{"compound": "monoclinic ZnPb5Te6", "space_group": "C2/m", "method": "GFN1-xTB (tight binding)", "volume [Å³/atom]": 30}
{"compound": "monoclinic ordered In0.5Al0.5P0.5Sb0.25As0.25", "space_group": "Pm", "method": "SevenNet-l3i5 (machine-learned potential)", "energy of mixing from InAlPAs and InAlPSb in the Pm structure [meV/atom]": -4.863}
{"compound": "rhombohedral ordered AlP0.5As0.5 (11-20)", "space_group": "R3m", "system": "9.9 Å thick layer", "method": "PBE+D3(BJ)", "remark": "doubtful: it includes the strain energy of another functional's geometry", "surface energy [J/m2]": 1.0}
{"compound": "InGaAl2Se6", "space_group": "P1", "method": "MACE-MPA-0 (machine-learned potential)", "formation energy [eV/atom]": -0.7}
{"compound": "tetragonal ordered Mg0.2Zn0.8O", "space_group": "I-4", "system": "neutral zinc vacancy defect, supercell size: 30 atoms, reference: pure elements", "method": "PBE", "remark": "doubtful: it includes the strain energy of another functional's geometry", "formation energy [eV]": 6.1}
{"compound": "trigonal Cu2AgNi", "space_group": "P3m1", "method": "LDA", "density of states within about 0.4 eV of the Fermi level [states/eV per atom]": 0.691}
{"compound": "BaCo2As2", "space_group": "I4/mmm", "system": "(101) surface, 11.1 Å film", "method": "PBEsol", "mean distance to the nearest neighbour [Å]": 2.452, "distance between the film's outermost nuclei [Å]": 10.00, "shortest distance between two atoms [Å]": 2.214}
{"compound": "rutile WO2 (001)", "system": "6.7 Å thick layer", "method": "PBE", "remark": "doubtful", "density of states within about 0.2 eV of the Fermi level [states/eV per atom]": 0.151}
{"compound": "hexagonal InN (10-10)", "system": "12.4 Å thick layer", "method": "r2SCAN", "electron affinity [eV]": 4.9, "experiment": "InN (P63mc): electron affinity 5.8 eV (approximate value)"}
{"compound": "tetragonal Al2RhRu (110)", "space_group": "P4/mmm", "system": "10.5 Å thick layer", "method": "PBE", "work function [eV]": 4.8}
{"compound": "rhombohedral KO3Br (11-20)", "space_group": "R3m", "system": "6.0 Å thick layer", "method": "HSE06@PBE", "electron affinity [eV]": 1.6}
{"compound": "monoclinic ordered Ge1.5Si1.5N4", "space_group": "Pm", "system": "neutral silicon vacancy defect (site 2 of 3), supercell size: 42 atoms, reference: pure elements", "method": "PBE+D3", "remark": "doubtful: it includes the strain energy of another functional's geometry", "formation energy [eV]": 11.4}
{"compound": "HfZrTi6O16", "space_group": "P1", "method": "PBE", "electron effective mass [m_e]": 0.75}
{"compound": "rhombohedral SnCaSc2O6", "space_group": "R3", "system": "yttrium incorporated on the scandium sublattice (site 1 of 2), on 1 of 8 sublattice sites", "method": "PBE", "calculated widest gap near the Fermi level [eV]": 3.368, "calculated gap between filled and empty levels [eV]": 3.368}
{"compound": "monoclinic Ir2Mn2LaAs12", "space_group": "C2/m", "method": "r2SCAN", "remark": "doubtful: it includes the strain energy of another functional's geometry", "formation energy [eV/atom]": -0.5}
{"compound": "Ti2TaGe3", "space_group": "P2/c", "method": "PBEsol", "formation energy [eV/atom]": -0.3}
{"compound": "rhombohedral ordered Cd0.2Zn0.8S0.8Se0.2", "space_group": "R3m", "method": "PBEsol", "remark": "without LO-TO splitting", "highest zone-center phonon [cm-1]": 341}
{"compound": "tetragonal TiSiO4 (110)", "space_group": "I41md", "system": "6.6 Å thick layer", "method": "revPBE", "electron affinity [eV]": 5.4}
{"compound": "rhombohedral ordered YTe0.5Se0.5", "space_group": "R-3m", "system": "neutral selenium vacancy defect, supercell size: 28 atoms, reference: pure elements", "method": "WC", "remark": "doubtful: it includes the strain energy of another functional's geometry", "formation energy [eV]": 4.4}
{"compound": "TaAs", "space_group": "I41md", "system": "(110) surface, 3.6 Å film", "method": "HSE06", "calculated band gap [eV]": 0.0}
{"compound": "HfZr2N3", "space_group": "P-3m1", "system": "neutral N interstitial, 24-atom cell", "method": "PBEsol", "largest shift of a host atom [Å]": 0.302}
{"compound": "Z-phase CrNbN", "system": "manganese incorporated on the chromium sublattice, on 1 of 8 sublattice sites", "method": "PBE", "remark": "doubtful", "lattice constant a [Å]": 3.023, "lattice constant c [Å]": 7.352, "mean distance from the doped site to its nearest neighbour [Å]": 1.982, "change in volume per atom [%]": -0.287}
{"compound": "monoclinic Ga8Ca3", "space_group": "C2/m", "method": "LDA", "density of states within about 0.4 eV of the Fermi level [states/eV per atom]": 0.333}
{"compound": "trigonal AlIn2PSb2", "space_group": "P3m1", "method": "PBEsol", "lattice constant a [Å]": 4.355, "lattice constant c [Å]": 10.80}